Simulation summary

The (110) facet of Y8FeGa2 (space group C2/m, monoclinic) (4.8-Å-thick slab) was studied in DFT-PBEsol, where its surface energy equals 0.99 J/m2.

The (110) surface of RuOsTe4 (space group P2/m) (6.4 Å film) was studied in DFT-PBEsol, where its surface energy equals 0.84 J/m2.

The (11-20) surface of Pt2NiAgAl6 (space group P3m1) (6.3 Å film) was studied in DFT-r2SCAN, where its surface energy equals 1.45 J/m2.

Within mBEEF, the (100) surface of monoclinic HfO2 (space group P21/c) (5.0 Å film) (remark: doubtful: it includes the strain energy of another functional's geometry) is found to have a surface energy of 1.53 J/m2.